We ran vdW-DF2 on ordered InP₀.₅As₀.₂₅Sb₀.₂₅(11-20) [P3m1, trigonal] (8.6 Å film) and found that its computed minimum direct band gap is 0.885 eV.

We ran DFT-PBEsol on the (100) surface of CaInO2Cl [C2/m] (10.8 Å film) and found that its computed minimum direct band gap is 2.040 eV.

Experiment gives bulk GaAs (zincblende, F-43m) a band gap of 1.43 eV. When SC16 gallium monoarsenide(001) (10.4 Å film) is calculated with DFT-HSE06, the computed minimum direct band gap is 1.227 eV.

When Ba₂GeO₂Te₂(010) [P2₁/m, monoclinic] (6.4 Å film) is calculated with HSE03, the computed minimum direct band gap is 2.788 eV.

When the (11-20) surface of Rb2LiRhH6 [P-3m1] (11.8 Å film) is calculated with DFT-PBEsol, the computed minimum direct band gap is 2.705 eV.

We ran HISS on strontium diiodide [R-3m, rhombohedral] and found that its computed minimum direct band gap is 5.370 eV and its harmonic average of the effective mass of holes over crystal directions is 0.880 m_0.

We ran DFT-HSE06 on In₂Al₂N₃P(11-20) [P3m1, trigonal] (6.8 Å film) and found that its computed minimum direct band gap is 1.508 eV.

We ran HSE12s on a nanosheet of HfSSe [C2/c, monoclinic] (2 layers) and found that its computed minimum direct band gap is 1.558 eV.

We ran HISS on In₂GaPSb₂(100) [I-4m2, tetragonal] (8.7 Å film) and found that its computed minimum direct band gap is 1.358 eV.

We ran HSE06+D3 on a nanosheet of ZrSnS₃Se [Pmn2₁, orthorhombic] (5 layers) and found that its computed minimum direct band gap is 1.404 eV.

When Na₂CdGeO₄(100) [I-4, tetragonal] (7.7 Å film) is calculated with DFT-HSE06, the computed minimum direct band gap is 3.203 eV.

We ran PBEsol+D3(BJ) on ordered Ga₀.₆Al₀.₄P₀.₄Sb₀.₆ [Cm, monoclinic] and found that its computed minimum direct band gap is 0.690 eV.